DFT results

crystal	symmetry	case	functional	remark	core-level O 1s binding-energy shift (relative to the perfect crystal) [eV]	initial-state part of the O 1s shift (relative to the perfect crystal) [eV]	final-state (screening) part of the O 1s shift (relative to the perfect crystal) [eV]
rhombohedral LaAlO3	No. 167	H-N pair (H_i–N_O), charge 0, atom: O with 2 Al at 1.91 Å and 4 La at 2.44 to 2.82 Å, 4.7 Å from the defect	r2SCAN ΔSCF	such values missed their lab check	0.08	0.09	-0.01